DFT results

gas-phase abstraction from SiHCl3 by atomic hydrogen to form SiCl3 and H2 was studied in ωB97X-D3(BJ), where its reaction entropy ΔSr (298 K, 1 bar) equals 21.6 J/(mol K) and its ΔZPE of reaction equals 2.1 kJ mol⁻¹.

Within ωB97X-D3(BJ), RhH(CO)3 + H2 → RhH3(CO)3 (gas phase, oxidative addition) is found to have a reaction entropy ΔSr (298 K, 1 bar) of -129.2 J/(mol K) and a ΔZPE of reaction of 18.9 kJ mol⁻¹.

Within ωB97X-D3(BJ), the gas-phase silylation WCl5 + SiH2Cl2 → W(SiHCl2)Cl4 + HCl is found to have a reaction entropy ΔSr (298 K, 1 bar) of -13.6 J/(mol K) and a ΔZPE of reaction of -4.4 kJ mol⁻¹.

Within ωB97X-D3(BJ), the gas-phase reaction Hf(CH3O)3Cp + cyclo[CH2SiH2CH2SiH2] → Hf(CH2SiH2CH2SiH2(cyclo[CHCHCHCHCH]))(CH3O)3 (second reactant: a molecular model of a carbosilane ring of two Si; surface modeled: a low-k organosilicate) is found to have a reaction entropy ΔSr (298 K, 1 bar) of -173.6 J/(mol K) and a ΔZPE of reaction of 2.8 kJ mol⁻¹.

Within ωB97X-D3(BJ), the gas-phase oxidative addition MoBr4 + H2 → MoH2Br4 is found to have a reaction entropy ΔSr (298 K, 1 bar) of -119.2 J/(mol K) and a ΔZPE of reaction of 17.5 kJ mol⁻¹.

Within ωB97X-D3(BJ), Ir(CH2CHCH2)(CO)3 + NH3 → IrH(CH2CHCH2)(NH2)(CO)3 (gas phase, oxidative addition) is found to have a reaction entropy ΔSr (298 K, 1 bar) of -140.7 J/(mol K) and a ΔZPE of reaction of 1.3 kJ mol⁻¹.

gas-phase abstraction from IrF6 by atomic hydrogen to form IrF5 and HF was studied in ωB97X-D3(BJ) (remark: a ground state's spin is unsure), where its reaction entropy ΔSr (298 K, 1 bar) equals 73.4 J/(mol K) and its ΔZPE of reaction equals 14.4 kJ mol⁻¹.

Within ωB97X-D3(BJ), the gas-phase ligand exchange TaI5 + Al(C2H5)3 → Ta(C2H5)I4 + Al(C2H5)2I is found to have a reaction entropy ΔSr (298 K, 1 bar) of 10.6 J/(mol K) and a ΔZPE of reaction of 3.8 kJ mol⁻¹.

Within ωB97X-D3(BJ), the gas-phase oxidative addition Ir(EtCp) + CH3CH2I → Ir(C2H5)(EtCp)I is found to have a reaction entropy ΔSr (298 K, 1 bar) of -200.8 J/(mol K) and a ΔZPE of reaction of 6.8 kJ mol⁻¹.

the gas-phase ligand exchange Si(CH3)3(N(CH3)2) + Al(CH3)3 → Si(CH3)4 + Al(N(CH3)2)(CH3)2 was studied in ωB97X-D3(BJ), where its reaction entropy ΔSr (298 K, 1 bar) equals -29.8 J/(mol K) and its ΔZPE of reaction equals 4.8 kJ mol⁻¹.

the gas-phase formation of Ir(NH2NH)(CO)4 and H2 from IrH(CO)4 and N2H4 by protonolysis was studied in ωB97X-D3(BJ) (remark: a species has a lower, rearranged form), where its reaction entropy ΔSr (298 K, 1 bar) equals -35.4 J/(mol K) and its ΔZPE of reaction equals -21.8 kJ mol⁻¹.

Within ωB97X-D3(BJ) (ωB97X-V for some structures), the gas-phase oxidative addition Ru(chd)(CO)2 + H2O → RuH(chd)(OH)(CO)2 (chd: 1,3-cyclohexadiene) (remark: a species has a lower, rearranged form) is found to have a reaction entropy ΔSr (298 K, 1 bar) of -140.8 J/(mol K) and a ΔZPE of reaction of 1.2 kJ mol⁻¹.

Within ωB97X-D3(BJ), the addition channel of the gas-phase VOCl3 + BH3 reaction leading to VH(BH2O)Cl3 is found to have a reaction entropy ΔSr (298 K, 1 bar) of -121.0 J/(mol K) and a ΔZPE of reaction of 8.5 kJ mol⁻¹.

Within ωB97X-D3(BJ), the gas-phase reaction Si(CH3)3(OCH3) + cyclo[OSiH2OSiH2OSiH2OSiH2] → Si(CH3)3(OSiH2OSiH2OSiH2OSiH2OCH3) (second reactant: a molecular model of a siloxane ring of four Si; surface modeled: silica) is found to have a reaction entropy ΔSr (298 K, 1 bar) of -176.4 J/(mol K) and a ΔZPE of reaction of 5.1 kJ mol⁻¹.

Within ωB97X-D3(BJ), the gas-phase reaction Ir(Me-amd)(CO) + SiH4 → IrH(Me-amd)(SiH3)(CO) (Me-amd: N,N'-dimethylacetamidinate) is found to have a reaction entropy ΔSr (298 K, 1 bar) of -150.4 J/(mol K) and a ΔZPE of reaction of 8.6 kJ mol⁻¹.

Within ωB97X-D3(BJ), the gas-phase oxidative addition Pt(acac)2 + Si2H6 → Pt(SiH3)2(acac)2 (acac: acetylacetonate) is found to have a reaction entropy ΔSr (298 K, 1 bar) of -150.3 J/(mol K) and a ΔZPE of reaction of 4.5 kJ mol⁻¹.